{"formula": "spinel CoRh2O4", "case": "ε_biax = -0.75% in the (001) plane", "xc": "DFT-PBE", "net moment [μB per atom]": 0.4}
{"formula": "Cs4ZrGeCl12", "sg": "R-3m, No. 166", "xc": "DFT-PBEsol", "energy of formation [eV per atom]": -1.8}
{"formula": "MnS", "sg": "R-3m, No. 166", "case": "ε_biax = +1.6% in the (0001) plane", "xc": "SevenNet-0 (machine-learned potential)", "energy relative to the unstrained cell [meV/atom]": 2.902, "mean in-plane stress, positive in tension [GPa]": 1.701}
{"formula": "TaNbC2", "sg": "Cm, No. 8", "xc": "PW91", "theoretical band gap [eV]": 0.0}
{"formula": "PbFe2OS2", "sg": "Pmmn, No. 59", "xc": "SevenNet-0 (machine-learned potential)", "remark": "doubtful: it relaxed to a cell whose proportions differ from the given one's by over 8%; without LO-TO splitting", "top optical phonon [cm⁻¹]": 505}
{"formula": "Ca3Ga", "sg": "Fm-3m, No. 225", "xc": "DFT-r2SCAN", "volume [Å³ per atom]": 30}
{"formula": "rutile GeO2", "sg": "P42/mnm", "case": "+1.6% uniaxial strain along [100], other dimensions held", "xc": "DFT-PBEsol", "energy relative to the unstrained cell [meV/atom]": 1.838, "uniaxial stress, positive in tension [GPa]": 4.497}
{"formula": "Ni3AuCu2Sn2", "sg": "Pm, No. 6", "case": "(001) plane strained biaxially by +2.4%, remaining dimensions unchanged", "xc": "DFT-PBEsol", "mean distance to the nearest neighbour [Å]": 2.608, "shortest distance from Cu to its first shell of neighbours [Å]": 2.524, "longest distance from Cu to its first shell of neighbours [Å]": 2.961}
{"formula": "FeNiB", "sg": "Fmmm, No. 69", "case": "+3% uniaxial strain parallel to [001]", "xc": "DFT-PBEsol", "lattice constant a [Å]": 4.086, "lattice constant b [Å]": 6.904, "lattice constant c [Å]": 7.352, "density [g/cm³]": 8.028, "mean distance to the nearest neighbour [Å]": 2.108, "shortest distance from Fe to its first shell of neighbours [Å]": 2.179}
{"formula": "In2SeS", "sg": "P-6m2, No. 187", "xc": "DFT (LDA)", "remark": "without LO-TO splitting", "top optical phonon [cm⁻¹]": 285}
{"formula": "LiMo2O4", "sg": "Fd-3m, No. 227", "xc": "DFT-PBE", "density of states within about 0.4 eV of the Fermi level [states/eV per atom]": 0.474}
{"formula": "LaPtInSi2", "sg": "Pmm2, No. 25", "case": "-1% uniaxial strain parallel to [100]", "xc": "DFT-PBE", "lattice constant a [Å]": 4.331, "lattice constant b [Å]": 4.545, "lattice constant c [Å]": 10.44, "density [g/cm³]": 8.162, "mean distance to the nearest neighbour [Å]": 2.657, "shortest distance from Si to its first shell of neighbours [Å]": 2.431}
{"formula": "ZnTe", "sg": "P6422, No. 181", "measured": "ZnTe (F-43m): shear modulus = 23.5 GPa, Poisson's ratio = 0.31, longitudinal speed of sound = 3.8 km/s (298 K); ZnTe (zincblende, F-43m): Young's modulus = 64 GPa (isotropic polycrystal average)", "xc": "DFT-PBEsol", "shear modulus (Hill average) [GPa]": 29.24, "Young's modulus (Hill average) [GPa]": 74.84, "energy relative to the zinc blende structure [meV/atom]": 127.5, "Poisson's ratio (Hill average)": 0.280, "longitudinal speed of sound in a polycrystal [km/s]": 3.860}
{"formula": "GaAl2PAs2", "sg": "I-4m2, No. 119", "case": "ε_biax = +1% in the (001) plane", "xc": "DFT-PBE", "volume [Å³ per atom]": 23}
{"formula": "Ag2ZnSnTe4", "sg": "I-42m", "xc": "DFT-PBE", "volume [Å³ per atom]": 34}
{"formula": "CsAu3PCl", "sg": "P3m1, No. 156", "xc": "PET-MAD-S 1.6+D3(BJ) (machine-learned potential)", "remark": "doubtful: it relaxed to a cell whose proportions differ from the given one's by over 8%", "shear modulus (Hill average) [GPa]": 8.83, "Young's modulus (Hill average) [GPa]": 23.47, "elastic constant C11 [GPa]": 51.55, "elastic constant C12 [GPa]": 27.54, "elastic constant C13 [GPa]": 16.00, "elastic constant C33 [GPa]": 19.25}
{"formula": "Au3NbSe4", "sg": "P-43m, No. 215", "xc": "DFT-PBE", "remark": "doubtful", "mean electronic relative permittivity": 8.454}
{"formula": "Ba2BiTaO6", "sg": "Pmm2, No. 25", "xc": "r2SCAN+rVV10", "mean electron mass [electron masses]": 1.12}
{"formula": "KBi2", "sg": "Fd-3m", "case": "+2.4% biaxial strain in the (001) plane", "xc": "revPBE", "remark": "doubtful", "density of states within about 0.2 eV of the Fermi level [states/eV per atom]": 0.602}
{"formula": "ScBN2", "sg": "P3m1", "xc": "r2SCANh", "theoretical smallest direct gap [eV]": 3.164}
{"formula": "MnRh3B2C2", "sg": "P-6m2, No. 187", "xc": "SevenNet-l3i5 (machine-learned potential)", "volume [Å³ per atom]": 10}
{"formula": "Hf3ZrO8", "sg": "P-4m2, No. 115", "xc": "DFT-PBE", "volume [Å³ per atom]": 11}
{"formula": "BaCaW2O8", "sg": "I-4, No. 82", "case": "(001) plane strained biaxially by -1.5%, remaining dimensions unchanged", "xc": "PET-OMAD-S (machine-learned potential)", "energy relative to the unstrained cell [meV/atom]": 3.773, "mean in-plane stress, positive in tension [GPa]": -2.866}
{"formula": "TlGaSTe", "sg": "Pm, No. 6", "xc": "PET-OMat-S (machine-learned potential)", "remark": "doubtful: it relaxed to a cell whose proportions differ from the given one's by over 8%", "volume [Å³ per atom]": 31}